Calculated properties

crystal, symmetry, functional, lowest Γ-point phonon frequency excluding acoustic modes (imaginary reported as negative) [1/cm]
tetragonal La4Ba2Sb3O2, #139, DFT (PBEsol), 40.83
rhombohedral AgAu2RhMg4, #166, DFT (PBEsol), 58.59
CaZnGa3, I-4m2, PET-OMAD-S (machine-learned potential), 51.36
cubic In2Y6C, #225, MACE-MPA-0 (machine-learned potential), 34.71
orthorhombic VTi2O6, #58, CHGNet 0.3.0 (machine-learned potential), -39.00
monoclinic MnCr5, #12, MEAM (force field), 125.7
tetragonal Ga5CuCo4, #123, PET-OMat-S (machine-learned potential), 60.46
orthorhombic ZnBeS2, #33, PET-OMAD-S (machine-learned potential), 86.66
orthorhombic Cu2TlKCl4, #23, PET-OMat-S (machine-learned potential), 27.82
HfZr4Se10, C2/m, PET-OMat-S+D3(BJ) (machine-learned potential), 40.08
monoclinic HfCs2Cl4Br2, #12, DFT (PBEsol), 33.15
Ag5Al6, C2/m, EAM (force field), 50.59
NiZrGeAs, P4/nmm, DFT (PBEsol), 102.7
rhombohedral AlRu4Ta2Ti, #166, PET-MAD-S 1.6 (machine-learned potential), 105.2
cubic SnRh3, #221, DFT (PBEsol), 124.6
cubic InPtSr, #198, PET-OMat-S (machine-learned potential), 34.96
CuGaOS, P21/c, DFT (PBEsol), -54.06
tetragonal Pt3Co, #139, DFT (PBEsol), 108.7
rhombohedral Ga4Ag2PdBa, #166, MACE-MPA-0 (machine-learned potential), 42.77
orthorhombic Zr2HfN, #36, DFT (PBEsol), 79.68
trigonal FeRaLiF6, #149, DFT (PBEsol), 47.69
orthorhombic Mo5WTa6, #71, EAM (force field), 82.40
triclinic Ag2Au4Pd5, #2, DFT (PBEsol), 65.59
trigonal BiRhBaO6, #149, DFT (PBEsol), 87.19